First-principles data

compound; symmetry; system; method; remark; γ_surf [J/m²]
HfIrCuAl(110) slab; #216; 11.0 Å thick; LDA; doubtful: it includes the strain energy of another functional's geometry; 1.98
HfTaGaC(10-10) slab; #164; 13.7 Å thick; HSE12s; doubtful: it includes the strain energy of another functional's geometry; 2.89
Cu2GeO3(010) slab; #9; 10.6 Å thick; HISS; doubtful: it includes the strain energy of another functional's geometry; 1.07
CaAlAsO(11-20) slab; #186; 5.8 Å thick; GGA-PBEsol; -; 0.90
Mg2Co3Ga(10-10) slab; #194; 4.2 Å thick; r²SCAN; doubtful: it includes the strain energy of another functional's geometry; 1.74
Zr3Ir2PdAl3(10-10) slab; #189; 18.5 Å thick; optB88-vdW; doubtful: it includes the strain energy of another functional's geometry; 2.31
Zr4PdAg(110) slab; #123; 9.3 Å thick; EAM (force field); -; 1.42
Pd4NiIn5; P4/mmm; (110) surface, 6.8 Å film; HSE; doubtful: it includes the strain energy of another functional's geometry; 0.95
RhCu2In(100) slab; #119; 3.9 Å thick; MACE-MPA-0 (machine-learned potential); -; 1.12
Ti6Ta2Mo; P-3; (11-20) surface, 15.7 Å film; r²SCAN+SOC; doubtful: it includes the strain energy of another functional's geometry; 2.24
CsSnBi(11-20) slab; #186; 9.2 Å thick; GGA-PBEsol; -; 0.35
Tl2ReCl2Br4(001) slab; #12; 11.8 Å thick; HSE; not the ground state; 0.03